DFT results

vdW-DF2 run on YAgSe2 [P2/m] (remark: doubtful: it includes the strain energy of another functional's geometry) finished: enthalpy of formation = -1.26 eV atom⁻¹
vdW-DF2 run on Ta2V3Ni [R-3m] finished: enthalpy of formation = -0.13 eV atom⁻¹
SCAN+rVV10 run on SrYPt2 [Amm2] (remark: doubtful: it includes the strain energy of another functional's geometry) finished: enthalpy of formation = -1.11 eV atom⁻¹
r2SCAN run on HfTiS2Se2 [C2/m] (remark: doubtful: it includes the strain energy of another functional's geometry) finished: enthalpy of formation = -1.54 eV atom⁻¹
PET-OMat-S (machine-learned potential) run on W2IrNi [Pmmm] finished: enthalpy of formation = -0.11 eV atom⁻¹
HSE06 run on Eu3Bi2 [P-3m1] finished: enthalpy of formation = -1.03 eV atom⁻¹
HSE06 run on Ca2ScTaO6 [P4/mmm] finished: enthalpy of formation = -3.20 eV atom⁻¹
PET-OMAD-S (machine-learned potential) run on HfIrAgSn [I-4m2] (remark: doubtful: it relaxed to a cell whose proportions differ from the given one's by over 8%) finished: enthalpy of formation = -0.37 eV atom⁻¹
vdW-DF-cx run on Sr3CaSiGeO8 [C2] (remark: doubtful: it includes the strain energy of another functional's geometry) finished: enthalpy of formation = -2.92 eV atom⁻¹
PET-OMat-S (machine-learned potential) run on HgCd3Se3Te [P3m1] finished: enthalpy of formation = -0.48 eV atom⁻¹
AM05 run on A-La2O3 finished: enthalpy of formation = -3.45 eV atom⁻¹ [measured: formation enthalpy = -428.6 kcal/mol (hexagonal, 298 K)]
HSE06 run on η-Ti3N2 [R-3m] finished: enthalpy of formation = -1.62 eV atom⁻¹